{"compound": "O-site N near the a-HfO2/a-InGa3Zn2O8 interface", "system": "at a depth of 2.3 Å in amorphous InGa3Zn2O8 from interface 1, with 2 Ga and 1 In nearest neighbors", "method": "HSE06 hybrid DFT", "remark": "one site in one model; a metastable level; the glass itself may hold the carrier; includes a wider rearrangement of the stack; not converged with the cell's size; its depth differs with its charge; this method missed its lab check", "Franck–Condon (vertical) transition level from charge +3 to +4, above Ev of a-InGa3Zn2O8 [eV]": 0.76, "relaxation energy after the vertical transition from charge +3 to +4 [eV]": 1.61, "mass-weighted displacement ΔQ between charge states +4 and +3 [amu^½ Å]": 5.7}